| Formula | Symmetry | Functional | Theoretical minimum direct energy gap [eV] |
|---|---|---|---|
| monoclinic Cs2Hg3Te2O10 | C2/m | HSE | 2.18 |
| CsVBr3 | P63/mmc | r2SCAN+rVV10 | 2.43 |
| monoclinic Tl2PdBr5Cl | Cm | HSE | 1.31 |
| K2LiCoH6 | Fm-3m | HSE | 4.12 |
| monoclinic Tl2LaLuO4 | P2/m | HSE | 2.17 |
| trigonal Ga2HfSe4 | P-3m1 | HSE | 2.02 |
| orthorhombic LiBaBr3 | Ama2 | HSE | 5.53 |
| hexagonal NaTaS2 | P63/mmc | HSE | 1.89 |
| rhombohedral LiCdCl3 | R-3m | HSE | 4.60 |
| triclinic Fe5Ti3O12 | P1 | r2SCAN+U | 1.24 |
| CaSO4 | Cmcm | GGA-PBE | 5.60 |
| monoclinic Bi2CoFeO6 | Cm | r2SCAN+U | 2.13 |